PBEsol run on Ni2Ga in P6_3/mmc, structure optimized with r2SCAN (remark: the lattice has imaginary phonons at 295 K in one or more functionals) finished: ρ₀λ product along a (constant mean free path approximation) = 9.38 ×10⁻¹⁶ Ω m², resistivity–mean free path product for transport along c, constant-λ approximation = 23.8 ×10⁻¹⁶ Ω m², resistivity × mean free path (constant MFP, based on direction-averaged conductivity) = 11.8 ×10⁻¹⁶ Ω m²
LAK run on Lu2Ni12As7 in P-6, structure optimized with r2SCAN finished: ρ₀λ product along a (constant mean free path approximation) = 52.6 ×10⁻¹⁶ Ω m², resistivity–mean free path product for transport along c, constant-λ approximation = 13.9 ×10⁻¹⁶ Ω m², resistivity × mean free path (constant MFP, based on direction-averaged conductivity) = 27.3 ×10⁻¹⁶ Ω m²
HSE06 run on SrRh2As2 in I4/mmm, structure optimized with r2SCAN finished: ρ₀λ product along a (constant mean free path approximation) = 17.7 ×10⁻¹⁶ Ω m², resistivity–mean free path product for transport along c, constant-λ approximation = 14.9 ×10⁻¹⁶ Ω m², resistivity × mean free path (constant MFP, based on direction-averaged conductivity) = 16.7 ×10⁻¹⁶ Ω m²
LAK run on Al2NiSc in Cmcm (remark: not checked against measurements) finished: ρ₀λ product along a (constant mean free path approximation) = 11.7 ×10⁻¹⁶ Ω m², ρ₀λ product along b (constant mean free path approximation) = 16.2 ×10⁻¹⁶ Ω m², resistivity–mean free path product for transport along c, constant-λ approximation = 24.1 ×10⁻¹⁶ Ω m², ρλ averaged over directions at constant λ = 15.9 ×10⁻¹⁶ Ω m²
HSE06 run on tungsten aluminum boride MAB phase, relaxed using the r2SCAN functional, c the shortest axis and b the longest finished: ρ₀λ product along a (constant mean free path approximation) = 14.6 ×10⁻¹⁶ Ω m², ρ₀λ product along b (constant mean free path approximation) = 65.8 ×10⁻¹⁶ Ω m², resistivity–mean free path product for transport along c, constant-λ approximation = 25.0 ×10⁻¹⁶ Ω m², resistivity × mean free path (constant MFP, based on direction-averaged conductivity) = 24.3 ×10⁻¹⁶ Ω m²
r2SCAN run on La5RuPb3 in P63/mcm, r2SCAN structure finished: ρ₀λ product along a (constant mean free path approximation) = 65.7 ×10⁻¹⁶ Ω m², resistivity–mean free path product for transport along c, constant-λ approximation = 21.3 ×10⁻¹⁶ Ω m², resistivity × mean free path (constant MFP, based on direction-averaged conductivity) = 38.7 ×10⁻¹⁶ Ω m²
LAK run on hexagonal titanium diboride, structure optimized with r2SCAN finished: ρ₀λ product along a (constant mean free path approximation) = 20.2 ×10⁻¹⁶ Ω m², resistivity–mean free path product for transport along c, constant-λ approximation = 26.2 ×10⁻¹⁶ Ω m², resistivity × mean free path (constant MFP, based on direction-averaged conductivity) = 21.8 ×10⁻¹⁶ Ω m²
LAK run on Ba4Bi3 in I-43d, structure optimized with r2SCAN (remark: without dispersion, so weakly bound layers or chains may lie too far apart) finished: ρλ at constant λ = 44.5 ×10⁻¹⁶ Ω m²
r2SCAN run on LiMgPdSb in F-43m, r2SCAN structure (remark: the lattice has imaginary phonons at 295 K in one or more functionals) finished: ρλ at constant λ = 62.6 ×10⁻¹⁶ Ω m²
TASK run on SrPd5 in P6/mmm (remark: not checked against measurements) finished: ρ₀λ product along a (constant mean free path approximation) = 13.4 ×10⁻¹⁶ Ω m², resistivity–mean free path product for transport along c, constant-λ approximation = 7.40 ×10⁻¹⁶ Ω m², ρλ averaged over directions at constant λ = 10.5 ×10⁻¹⁶ Ω m²
r2SCAN run on NaPt3B in P6/mmm, structure optimized with r2SCAN finished: ρ₀λ product along a (constant mean free path approximation) = 13.9 ×10⁻¹⁶ Ω m², resistivity–mean free path product for transport along c, constant-λ approximation = 12.4 ×10⁻¹⁶ Ω m², resistivity × mean free path (constant MFP, based on direction-averaged conductivity) = 13.4 ×10⁻¹⁶ Ω m²
r2SCAN run on Rh2Ga9 in P21/c, r2SCAN structure, axes b < a < c finished: resistivity × mean free path (constant MFP, based on direction-averaged conductivity) = 26.7 ×10⁻¹⁶ Ω m²
PBEsol run on Rh3In2S2 shandite, structure optimized with r2SCAN finished: ρ₀λ product along a (constant mean free path approximation) = 20.7 ×10⁻¹⁶ Ω m², resistivity–mean free path product for transport along c, constant-λ approximation = 18.5 ×10⁻¹⁶ Ω m², resistivity × mean free path (constant MFP, based on direction-averaged conductivity) = 19.9 ×10⁻¹⁶ Ω m²
r2SCAN run on Ba (barium) in Cmcm, r²SCAN meta-GGA geometry, axes labelled b, c, a from longest to shortest (remark: the structure isn't fully relaxed; the lattice has imaginary phonons at 295 K in one or more functionals) finished: ρ₀λ product along a (constant mean free path approximation) = 31.7 ×10⁻¹⁶ Ω m², ρ₀λ product along b (constant mean free path approximation) = 34.9 ×10⁻¹⁶ Ω m², resistivity–mean free path product for transport along c, constant-λ approximation = 31.2 ×10⁻¹⁶ Ω m², resistivity × mean free path (constant MFP, based on direction-averaged conductivity) = 32.5 ×10⁻¹⁶ Ω m²
LAK run on LuNiC2 in Amm2, structure optimized with r2SCAN, axes chosen so that c > b > a (remark: the lattice has imaginary phonons at 295 K in one or more functionals) finished: ρ₀λ product along a (constant mean free path approximation) = 9.85 ×10⁻¹⁶ Ω m², ρ₀λ product along b (constant mean free path approximation) = 37.2 ×10⁻¹⁶ Ω m², resistivity–mean free path product for transport along c, constant-λ approximation = 78.8 ×10⁻¹⁶ Ω m², resistivity × mean free path (constant MFP, based on direction-averaged conductivity) = 21.3 ×10⁻¹⁶ Ω m²
HSE06 run on TaPtTe5 in Cmcm, r2SCAN structure, axes a < b < c (remark: without dispersion, so weakly bound layers or chains may lie too far apart) finished: ρ₀λ product along a (constant mean free path approximation) = 23.0 ×10⁻¹⁶ Ω m², ρ₀λ product along b (constant mean free path approximation) = 571 ×10⁻¹⁶ Ω m², resistivity–mean free path product for transport along c, constant-λ approximation = 40.6 ×10⁻¹⁶ Ω m², resistivity × mean free path (constant MFP, based on direction-averaged conductivity) = 42.9 ×10⁻¹⁶ Ω m²